Calculated properties

According to DFT (r2SCAN), trigonal NaCo2N2 [P-3m1, #164] has a maximum atomic magnetic moment μ_max of 1.57 Bohr magnetons, a saturation magnetization of 0.00 T, an abs((N_↑ − N_↓)/(N_↑ + N_↓)) at E_F of 0.00 % and a magnetic energy difference ΔE = E_other − E_FM (lowest-energy other order) of -85.1 meV per magnetic atom.